First-principles data

compound, symmetry, method, remark, mean atomic volume [Å³/atom]
Ru2SrGe2, "I4/mmm, no. 139", PBEsol, doubtful: it relaxed to a cell whose proportions differ from the given one's by over 8%, 18.7